Simulation summary

Task: estimate the DFT (r2SCAN) result for the Ta-O pair (Ta on Ru's site and interstitial O) in Ru [P63/mmc] (96-site supercell, 2.76 Å apart, sharing 3 host neighbours, O beside 4 Ru).
Answer: minimum O-Ru distance 1.89 Å